Computed values

r²SCAN run on interstitial H near the interface of amorphous HfO2 on amorphous Al2O3, 1.9 Å into the amorphous Al2O3 from interface 1, bonded to 1 O at charge +1, bonded to 2 Al at charge -1 (remark: one site in one model; a metastable level in HSE06; the H stays a proton, with its electrons on the stack's own atoms; not converged with the cell's size; the same calculation in HSE06 missed its lab check) finished: transition level above valence band of amorphous HfO2 (0/-1) = 1.70 eV